Simulation summary

We ran B2GP-PLYP-D3(BJ)//ωB97X-D3(BJ) on the gas-phase dissociative ionization e⁻ + 1,3-C4H6 → C2H3⁺ + C2H3 + 2 e⁻ (parent molecule: 1,3-butadiene) (remark: this method's mean absolute error is over its lab check's limit) and found that its thermochemical onset at 0 K is 13.50 eV.

We ran rev-vdW-DF2//r²SCAN+rVV10 on the reaction Ru(tmm)(CO)3 → Ru(tmm)(CO)2* + CO* (Ru(tmm)(CO)3 = tricarbonyl(trimethylenemethane)ruthenium) at a full inhibitor layer of benzenethiol (bound by PhSH → C6H5S* + ½ H2; 5.4 per nm²), less one molecule per cell, on bare copper(111) (1.48 nm² cell) (remark: not checked against measurements; the inhibitors move aside, over an unknown barrier) and found that its reaction energy with the products still adsorbed, referenced to the separated reactants is 3.48 eV.

We ran LAK on r²SCAN geometries on an O atom (bonded to 3 In and 1 Zn at 2.00 to 2.44 Å) in amorphous phase of In-Ga-Zn-O with 2:1:1 cation stoichiometry (defect-free, quenched sample 4) (remark: such values missed their lab check; a learned potential made the glass) and found that its ¹⁷O quadrupolar coupling constant C_Q is -2.43 MHz.

We ran PBE0-D3(BJ)/SMD//B3LYP-D4 with no outer waters on the aqueous equilibrium [MoOF5]⁻ + HF ⇌ [MoF6(OH)]⁻ (remark: not checked against measurements, and ωB97M-V/SMD's mean absolute error on binding constants is 8.1 log units) and found that its log K_eq at 25 °C is -19.5.

We ran rev-vdW-DF2 on the elementary step CH₃CH₂CH₂CH₂* + * → CH₃CH₂CH₂CH* + H* on Rh(211) and found that its transition-state C–H bond length for the bond being broken is 1.64 Å, its magnitude of the TS imaginary frequency with the slab atoms held fixed is 768 1/cm, its net charge on the adsorbate at the saddle point (Bader partitioning) is -0.15 e and its ZPE correction to E_a,fwd is -0.11 eV.

When C on the Al site in wurtzite AlN (space group P6₃mc, hexagonal) (charge +2, spin 1/2, about Cs symmetry, nucleus: C with 3 N at 1.41 Å, part of the defect, 2.76 Å from the atom with the most spin) is calculated with r²SCAN on HSE06 geometries, the atomic spin population (Voronoi partitioning) is 0.002 electrons.

We ran HSE06 on r²SCAN+rVV10 geometries on a substrate-free (-201) film of beta-Ga₂O₃ (C2/m) made up of 2 cationic layers (indexed on a 12.2 × 3.0 × 5.8 Å cell, bare) (remark: not checked against measurements; the film left that phase as it relaxed, and what it became depends on the search) and found that its surface excess energy per unit area relative to the parent crystal, averaged over both sides is 0.681 J m⁻², its energy relative to the bulk β (C2/m) phase is 476.7 meV per cation and its abs(E_vac(top face) − E_vac(bottom face)) is 1.36 eV.

We ran binary-encounter-Bethe (BEB) theory on Hartree-Fock orbitals with an ωB97M-V threshold on gaseous SiH2F2 (name: difluorosilane) (remark: not checked against measurements) and found that its electron-impact TICS at 200 eV is 4.31 Å², its electron-impact TICS at 500 eV is 2.75 Å² and its electron-impact TICS at 1000 eV is 1.73 Å².

We ran harmonic transition-state theory on r²SCAN+rVV10//rev-vdW-DF2 on the dissociation of adsorbed Al(C₂H₅)Cl into adsorbed Al(C₂H₅) and Cl on the Al/Co-terminated CoAl(110) surface (remark: the same calculation in rev-vdW-DF2 missed its lab check on barriers; the slab's lower magnetic state isn't used) and found that its log₁₀ of the forward rate constant k_f (s⁻¹) at 200 °C is 10.8, its log₁₀ of the forward rate constant k_f (s⁻¹) at 300 °C is 11.1, its log₁₀ of the forward rate constant k_f (s⁻¹) at 400 °C is 11.2 and its 300 °C reverse rate constant per site at unit coverages, log10(k/s⁻¹) is 8.9.

We ran HSE06 on r²SCAN geometries on the 48 Ga atoms in amorphous In-Ga-O with In:Ga = 1:2 (defect-free, quenched sample 2) (remark: such values missed their lab check; a learned potential made the glass) and found that its ⁷¹Ga C_Q magnitude averaged over all sites is 17.4 MHz, its mean absolute ⁷¹Ga quadrupolar coupling constant C_Q over the 29 sites coordinated by 4 O atoms is 17.6 MHz, its mean absolute ⁷¹Ga quadrupolar coupling constant C_Q over the 14 sites coordinated by 5 O atoms is 15.0 MHz and its mean absolute ⁷¹Ga quadrupolar coupling constant C_Q over the 5 sites coordinated by 6 O atoms is 22.8 MHz.

We ran HSE06 on r²SCAN geometries on an O atom (bonded to 2 In and 1 Ga; 3.28 Å from the defect) at interstitial H (charge +1; as a hydroxyl; nearest metals Zn at 2.4 Å, In at 2.6 Å, In at 2.9 Å, In at 3.1 Å and Ga at 3.2 Å) in InGaZnO₄ (amorphous, low density, 5.24 g/cm³) (remark: such values missed their lab check; a learned potential made the glass) and found that its ¹⁷O quadrupolar coupling constant C_Q is 5.69 MHz.

When the gas-phase electron-impact dissociative ionization NbO₂(OH) + e⁻ → O⁺ + NbO(OH) + 2e⁻ is calculated with PBE0-D3(BJ)//ωB97X-D3(BJ) (remark: not checked against measurements), the thermochemical onset at 0 K is 20.41 eV.

We ran r²SCAN on r²SCAN+rVV10 geometries on reacted Al(NEt2)3 (turned into C12H31AlN3 (with H from the slab, on O)) on α-cristobalite SiO2(101) with 4.9 single silanols per nm² (coverage 0.61 per nm²) (remark: other products may be lower) and found that its vacuum-level shift upon adsorption (vs. the adsorbate-free surface) is -0.73 eV.

We ran ωB97M-V without VV10//ωB97X-D3(BJ) on gaseous Hf(SH)2 (name: bis(sulfanyl)hafnium) and found that its magnitude of the dipole moment is 1.46 D.

We ran r2SCAN on vacancy-mediated N diffusion on the Si sublattice in 4H-SiC (path: the lowest for long-range travel within one plane, charge -2) (remark: the supercell may bias an open shell's anisotropy; not checked against measurements) and found that its migration barrier at a hydrostatic volumetric strain of -1.5% is 6.022 eV, its migration barrier at a hydrostatic volumetric strain of +1.5% is 5.684 eV, its activation energy for migration under -2% biaxial strain in the (001) plane is 5.788 eV, its activation energy for migration under +2% biaxial strain in the (001) plane is 5.897 eV, its lowest migration barrier over all orientations with uniaxial stress along [100] giving -1% strain is 5.788 eV and its lowest migration barrier over all orientations with uniaxial stress along [100] giving +1% strain is 5.833 eV.

We ran r²SCAN ΔSCF on an O atom (neighbours Zn at 1.97 Å (which has 4 O), Zn at 2.00 Å (4 O), Zn at 2.01 Å (4 O), Zn at 2.03 Å (4 O)) in amorphous phase of In-Ga-Zn-O with 1:1:2 cation stoichiometry (defect-free, quenched sample 3) (remark: not checked against measurements; a learned potential made the glass) and found that its E_B(O 1s) − ⟨E_B(O 1s, defect-free film)⟩ is -0.26 eV.

We ran PBEsol on a single tungsten adatom at a close-packed step of Mo(110) (remark: the same calculation in r2SCAN+rVV10 missed its lab check on barriers) and found that its diffusion barrier for hops on the terrace above the step is 0.744 eV, its activation energy for adatom hopping along the foot of the step is 0.733 eV, its activation energy for hopping down over the step edge, starting at the upper edge is 1.857 eV, its excess energy of the hop-down transition state over the terrace-hop transition state is 1.526 eV, its E_ex for descent of the step (from the upper edge) is 0.604 eV and its Ehrlich-Schwoebel (ES) barrier, exchange mechanism, as descent saddle minus terrace saddle is 0.273 eV.

When the recoil ejection of O from the surface of rearranged form of bare monoclinic HfO2(001) (kick 25° from the outward normal at a random open azimuth to the O atom, which has 2 O-Hf bonds to the surface and is outermost, 1.06 nm² cell at 0 K) is calculated with r²SCAN molecular dynamics (remark: not checked against measurements; from the kinematics of one elastic head-on hit from behind, so not a sputtering threshold), the E_min for He ions to deliver the threshold recoil is 16.5 eV, the E_min for Ne ions to deliver the threshold recoil is 10.7 eV, the E_min for Ar ions to deliver the threshold recoil is 12.9 eV, the E_min for Kr ions to deliver the threshold recoil is 19.6 eV, the E_min for Xe ions to deliver the threshold recoil is 27.2 eV and the electron beam energy at the knock-on threshold is 71.8 keV.

When H_i near the pseudomorphic Si₀.₇₅Ge₀.₂₅/Si(001) interface (4.1 Å into the Si0.75Ge0.25 from interface 1, bonded to 1 Ge + 1 Si at charge +1, bonded to 1 Si at charge -1) is calculated with HISS (remark: one site in one model; the same calculation in HSE06 missed its lab check), the effective correlation energy U_eff at charge state 0 is -0.38 eV.

When random substitution of nickel by aluminum in trigonal Ni₂Al₃ (space group P-3m1, trigonal) (12.0 per 100 lattice sites, or 30% of the Ni sites) is calculated with r²SCAN on PBEsol geometries (remark: many defects may have changed form on relaxing), the approx. Al share of PDOS(E_F) is 31 % and the approx. Ni share of PDOS(E_F) is 69 %.

When the neutral hydrolysis of the Ge–H bond of SiGe in aqueous media (cluster model: Ge(SiH₃)₂F–H) (3 further explicit waters, in pure water, associative path) is calculated with ωB97M-V/C-PCM//B3LYP-D4 (remark: this method missed its lab check; ωB97M-V's barriers for Ge and SiGe are far above those from measured etch rates), the Gibbs energy of activation at 25 °C taken as the largest increase from the reactants or any preceding minimum is 144.7 kJ mol⁻¹ and the log10(k_Eyring/s⁻¹) per bond at 25 °C in pure water is -12.6.

When Sr on the Ga site in zinc-blende GaAs (charge -1, Sr relaxed off the site, no free-carrier scattering, 1e20 defects/cm³, 300 K, relaxation-time approximation) is calculated with PBEsol (partly with r²SCAN force constants) + T-matrix and Boltzmann transport (remark: the same calculation in r2SCAN missed its lab check on dopants that give free carriers; the defect's scattering is probably a little low; from a small supercell, whose images affect the defect strongly; rough, as an atom is too loosely held to be harmonic), the phonon frequency at 50% cumulative lattice thermal conductivity is 2.1 THz and the Λ_ph at 50% cumulative κ_ph is 53 nm.

When a Zn atom (bonded to 4 O; 2.96 Å from the defect) at an O vacancy holding one H (charge +1; as H on metal; the missing O was bonded to 2 Ga and 2 Zn; nearest metals Zn at 1.8 Å, Zn at 2.0 Å, Ga at 2.5 Å, Zn at 3.0 Å and Ga at 3.0 Å) in amorphous Ga-Zn-O with Ga:Zn = 1:1 is calculated with r2SCAN (remark: such values missed their lab check; a learned potential made the glass), the ⁶⁷Zn C_Q is -22.4 MHz and the EFG asymmetry parameter η is 0.40.

When an Al–H defect pair (Al_Zr–Hᵢ) in monoclinic ZrO₂ (charge 0, atom: O with 1 H at 0.97 Å, 1 Al at 2.13 Å and 2 Zr at 2.32 Å, 1.0 Å from the defect) is calculated with PBEsol ΔSCF on r²SCAN geometries (remark: such values missed their lab check), the O 1s XPS chemical shift vs. the equivalent site in the defect-free crystal is 1.79 eV and the ΔE_B(O 1s) relative to the perfect-crystal O site average is 1.56 eV.

We ran transition-state theory on r²SCAN+rVV10 on the reaction [C2F3O2]* + Hf(NMe2)4 → NMe2* + [C2F3O2]Hf(NMe2)3* (Hf(NMe2)4 = tetrakis(dimethylamido)hafnium) at a full inhibitor layer of CF3COOH (bound by CF3COOH → C2O2F3* + ½ H2; 6.3 per nm²) on bare ruthenium(0001) (1.57 nm² cell, gas at 10 Pa) (remark: not checked against measurements; from a constrained structure, not a true saddle; its electronic state is in doubt; the adsorbed precursor is ionized, so this holds only at about one per cell; the final products' energy is unknown; with estimated vibrations) and found that its log10 of the net rate per site in s⁻¹ at 150 °C, ignoring competing reactions is -62.8, its log10 of the net rate per site in s⁻¹ at 250 °C, ignoring competing reactions is -52.1 and its log10 of the net rate per site in s⁻¹ at 350 °C, ignoring competing reactions is -44.8.

When the perovskite phase of CaTiO₃ ((001) film clamped to the lattice of SrVO3, space group P21/m, pseudocubic axes a ≤ b) is calculated with r²SCAN+rVV10 (remark: this method missed its lab check; r2SCAN+rVV10 missed a lab check of how strain shifts anatase's soft mode), the ω_soft (E ∥ a) is 48 1/cm, the wavenumber of the soft transverse optical phonon polarised along b is 45 1/cm, the wavenumber of the soft transverse optical phonon polarised along c is 82 1/cm, the relative contribution of the soft mode to the lattice dielectric constant along a is 0.90, the fraction of the b-axis ionic permittivity due to the soft mode is 0.98 and the soft-mode dielectric strength normalised to the sum over all polar phonons (E ∥ c) is 0.91.

We ran rev-vdW-DF2 on HCOO/Co(0001) (0.85 nm² cell) and found that its Φ at 4.7 adsorbates per nm² is 4.25 eV, its average net Bader charge on each adsorbate at 4.7 nm^-2 is -0.63 e, its Φ at 5.9 adsorbates per nm² is 4.15 eV, its average net Bader charge on each adsorbate at 5.9 nm^-2 is -0.61 e, its Φ at 7.1 adsorbates per nm² is 4.08 eV and its average net Bader charge on each adsorbate at 7.1 nm^-2 is -0.60 e.

We ran HSE06 on Li on the In site in bixbyite In₂O₃ (space group Ia-3, cubic) (on the In site with 6 O neighbours at a mean 2.19 Å, net spin 1 μB at charge +1 and 0 μB at charge 0) (remark: the same atoms are lower as another defect; such values missed their lab check) and found that its emission linewidth at 0 K for electron capture by the +1 charge state is 0.47 eV.

We ran LAK + Boltzmann transport with a constant mean free path on NiAs-type NiBi (space group P6₃/mmc, hexagonal) (r2SCAN structure) (remark: the same calculation in r2SCAN missed its lab check) and found that its 295 K Hall concentration (unsigned, from the mean Hall coefficient) is 7.57 ×10²² cm⁻³ and its carrier Hall mobility normalised to a mean free path of 1 nm at 295 K is 0.893 cm²/Vs.

When the gas-phase dissociative electron attachment e⁻ + InHEt → InEt + H⁻ is calculated with B2GP-PLYP-D3(BJ)//ωB97X-D3(BJ) (remark: not checked against measurements), the thermochemical onset at 0 K is 0.79 eV.

We ran ωB97X-D3(BJ) on the oxidative addition reaction [Rh(acac)] + CH₄ → [RhH(acac)(CH₃)] in the gas phase (acac: acetylacetonate) (remark: a ground state's spin is unsure) and found that its ΔS‡ for the triplet channel referenced to the isolated reactants (T = 298 K, p = 1 bar) is -135.9 J/(mol K) and its zero-point vibrational energy (ZPVE) contribution to the enthalpy of activation from the isolated reactants on the triplet surface is -5.4 kJ mol⁻¹.

We ran RPBE on diffusion of the Mo self-interstitial along the (211) twin boundary in C11b MoSi2 (remark: not checked against measurements; the defect's lowest form includes an antisite, and might come apart) and found that its defect formation energy at the boundary minus that of the same defect in bulk MoSi₂ is -4.91 eV.